[r²SCAN] HfN (Fm-3m, cubic), bromine trapped by the hafnium vacancy, Br coordinated by 6 N and 4 Hf: minimum Br-N distance = 2.38 Å, minimum Br-Hf distance = 2.76 Å, Br–vacancy distance (vacancy on the nearest ideal Hf site) = 0.41 Å
[r²SCAN] TiAlN2 (I41/amd), Br trapped at a vacancy of Ti, Br next to 6 N and 3 Ti and 1 Al, one Al atom moved from its own site to a site of Ti: minimum Br-N distance = 2.24 Å, minimum Br-Ti distance = 2.43 Å, minimum Br-Al distance = 2.70 Å, Br–vacancy distance (vacancy on the nearest ideal Al site) = 0.47 Å